DFT results

[DFT (PBE)] WReMoS3Se3, sheet: E_mix (reference: WMo2S3Se3 and WRe2S3Se3 sheets of the same type) = 21.40 meV atom⁻¹